Formula  Symmetry  System  Functional  Remark  ΔE relative to the R32 ordered structure (75% unlike pairs) [meV/atom]
InAlO3  R32  R32 order with 12% unlike pairs  HSEsol  doubtful: it includes the strain energy of another functional's geometry  7.890